Rh at the Σ13 (510)[001] symmetric tilt grain boundary in bcc Mo (Mo substitutional site, 3.0 Å off the boundary plane, 1 solute/0.76 nm²) was studied in r²SCAN (remark: this method missed its lab check), where its segregation energy from a substitutional site in bulk Mo (negative if bound) equals -0.37 eV.